Simulation summary

HSE06 predicts that an N vacancy with added O near the interface of pseudomorphic Al0.25Ga0.75N on GaN(0001) (1.0 Å into the Al0.25Ga0.75N from interface 1, the Ga face, (0001), of GaN against Al0.25Ga0.75N) (remark: one site in one model; not checked against measurements) has a passivation energy referenced to molecular O2 (negative = exothermic, E_F at mid-gap of GaN) of -5.14 eV and a passivation reaction energy (negative if exothermic) from H2O, releasing H2 (Fermi level at mid-gap of GaN) of -2.52 eV.